Simulation summary

Task: estimate the DFT (r2SCAN) result for Re solute atom at the Σ9 (114) symmetric tilt grain boundary about the [1-10] axis in body-centred cubic Mo (A = 0.84 nm² per solute) (remark: not checked against measurements).
Answer: surface segregation energy from a substitutional site in bulk Mo, solute at its most stable site on either fracture surface (negative if bound) -0.12 eV

Q: What does DFT (r2SCAN) give for fluorine at the coincidence-lattice interface between the (110) face of Mo and the (001) face of TiN (one solute atom per 0.84 nm², with TiN strained -1.9% and -4.1% to fit a 12:10 surface-cell match at 26.2° rotation) (remark: not checked against measurements; an idealized interface, with no sites tried inside the TiN; the fracture surfaces are metastable)?
A: The ΔE<sub>seg</sub> (free surface) for a solute moving from a bulk Mo substitutional site onto the Mo fracture surface, negative if bound is -5.84 eV.

Task: estimate the DFT (r2SCAN) result for Ru at the Mo(110)/α-Al<sub>2</sub>O<sub>3</sub>(0001) coincidence interface with Al-terminated α-Al<sub>2</sub>O<sub>3</sub> (one solute atom per 0.77 nm², with Al<sub>2</sub>O<sub>3</sub> strained 2.4% and -3.9% to fit a 11:4 surface-cell match at 7.1° rotation) (remark: not checked against measurements; an idealized interface, with no sites tried inside the Al2O3; the cell's two interfaces act on each other across the thin layer).
Answer: ΔE<sub>seg</sub> (free surface) for a solute moving from a bulk Mo substitutional site onto the Mo fracture surface, negative if bound -1.17 eV

Task: estimate the DFT (r2SCAN) result for Ti at the coincidence interface of Mo(110) with Ru(0001) (one solute atom per 1.05 nm², matched at 15:16 surface cells, rotated by 24.7°, Ru strained by 3% and 0.9%) (remark: not checked against measurements; an idealized interface, with no sites tried inside the Ru).
Answer: ΔE<sub>seg</sub> (free surface) for a solute moving from a bulk Mo substitutional site onto the Mo fracture surface, negative if bound -0.08 eV

Task: estimate the DFT (r2SCAN) result for F at the coincidence interface of Mo(110) with N-terminated WC-type TaN(0001) (one solute atom per 1.05 nm², matched at 15:14 surface cells, rotated by 0.4°, TaN strained by 1.4% and -0.7%) (remark: not checked against measurements; an idealized interface, with no sites tried inside the TaN; the fracture surfaces are metastable; the host has moments that may be an artifact).
Answer: ΔE<sub>seg</sub>^s, bulk Mo substitutional site → TaN fracture surface (negative if segregation is favored) -6.70 eV

Task: estimate the DFT (r2SCAN) result for Co segregant at the coincidence interface between Mo(110) and β-Si<sub>3</sub>N<sub>4</sub>(0001) (one solute atom per 1.05 nm², with Si<sub>3</sub>N<sub>4</sub> strained 3.6% and 1.5% to fit a 15:2 surface-cell match at 19.5° rotation) (remark: not checked against measurements; an idealized interface, with no sites tried inside the Si3N4; includes a transfer of charge that parted faces wouldn't have).
Answer: ΔE<sub>seg</sub>^s, bulk Mo substitutional site → Si<sub>3</sub>N<sub>4</sub> fracture surface (negative if segregation is favored) -1.05 eV

Q: What does DFT (r2SCAN) give for Ti segregated to the coincidence interface between Mo(110) and Si-terminated 3C-SiC(111) (one solute atom per 0.84 nm², with SiC strained 2.3% and 0.2% to fit a 6:5 surface-cell match at 19.5° rotation) (remark: not checked against measurements; an idealized interface, with no sites tried inside the SiC)?
A: The ΔE<sub>seg</sub> (free surface) for a solute moving from a bulk Mo substitutional site onto the Mo fracture surface, negative if bound is -0.13 eV.